DFT results

* RuCp adsorbed on Al-terminated RuAl(100) precovered with 7.4 Al per nm², supercell area of 1.07 nm²: RPBE//rev-vdW-DF2 (remark: the same calculation in rev-vdW-DF2 missed its lab check on clean surfaces) formation energy w.r.t. Ru(s) + CH₄(g) + H₂(g) 4.64 eV, adsorption energy penalty vs. the clean surface (positive = weaker binding) -1.04 eV
* Al(acac)(CH₃)(ads) on Ru(101̄1), acac: acetylacetonate: optB88-vdW//rev-vdW-DF2 (remark: the same calculation in rev-vdW-DF2 missed its lab check) formation energy (reference phases: Al(s), CH₄(g), H₂O(g), H₂(g)) 0.92 eV
* interstitial O near the interface of SiO2 on Si(001) (model 2), 0.1 Å into the Si from interface 1, bonded to 2 Si at charge 0, Fermi level at the VBM of Si, against O2 molecules: HISS (remark: one site in one model; not checked against measurements) E_form(q = 0) -4.08 eV
* Ir(hfac) adsorbed on Ir(100), hfac: hexafluoroacetylacetonate: optB88-vdW//rev-vdW-DF2 (remark: the same calculation in rev-vdW-DF2 missed its lab check) formation energy referenced to solid Ir and gas-phase H₂O, CH₄, HF and H₂ 8.50 eV
* Rh(cod)Cp adsorbed on Rh(211) precovered with 11.2 H per nm², 1.78 nm² cell, cod: 1,5-cyclooctadiene: rev-vdW-DF2 (remark: this method missed its lab check on clean surfaces) formation energy (against Rh(cod)Cp(g)) -2.39 eV, adsorption energy penalty vs. the clean surface (positive = weaker binding) 0.77 eV
* interstitial N₂ molecule in a-InGaO with In:Ga = 1:5, at the edge of a void, where it stays intact as N₂ at net charge 0, neither N attached to a metal, electron chemical potential at the CBM, N₂ gas reservoir: r2SCAN (remark: a learned potential made the glass; not checked against measurements; without dispersion; one site in one model; includes a lasting rearrangement of the glass) E_form, charge state 0 0.48 eV
* O vacancy near the a-SiO₂/monolayer-MoS₂ interface, 6.5 Å inside amorphous SiO₂ from interface 2, site coordinated by 2 Si, Fermi level at the valence band maximum of single-layer MoS₂, relative to O₂ molecules: HISS (remark: one site in one model; includes a wider rearrangement of the stack; not checked against measurements) E_form(q = +2) 6.74 eV
* ScBr adsorbed on the ScSi (010) face terminated by scandium and silicon (c axis shortest, b axis longest): rev-vdW-DF2 (remark: this method missed its lab check) formation energy w.r.t. Sc(s) + HBr(g) + H₂(g) -1.78 eV
* CHOH on CO-precovered Mo(110) (10.7 CO/nm²), supercell area of 1.12 nm²: rev-vdW-DF2 (remark: this method missed its lab check on clean surfaces) formation energy relative to CH₄(g), H₂O(g) and H₂(g) 1.74 eV
* near-interface V_Al, Si₃N₄ on the polar faces of Al₀.₂₅Ga₀.₇₅N, 3.9 Å into the Al0.25Ga0.75N from interface 2, the N face, (000-1), of Al0.25Ga0.75N against Si3N4, at a site bonded to 4 N, Fermi level at the VBM of Al0.25Ga0.75N, against fcc Al: HSE06 (remark: one site in one model; the defect moves or rebonds away from this site; a hybrid's energy for a metal is a doubtful reference; not checked against measurements) E_form(q = +3) 6.29 eV, E_form(q = +2) 7.40 eV
* hydrogen interstitial defect in amorphous In-Ga-Mg oxide of metal composition In:Ga:Mg = 1:1:1, O of the OH group coordinated to 1 In + 2 Mg, avg. of 4 sites, εF at CBM, vs. 1/2 H₂: HSE06 (remark: a learned potential made the glass; not checked against measurements) E_form, charge state +1 -0.59 eV
* Hf(HN(CH3)2)(N(CH3)2)2Cp(NH) adsorbed on Hf/N-terminated HfN(100): r2SCAN+rVV10//rev-vdW-DF2 (remark: the same calculation in rev-vdW-DF2 missed its lab check; some starts fell apart, so it may be short-lived) formation energy (reference phases: Hf(s), CH₄(g), NH₃(g), H₂(g)) 5.44 eV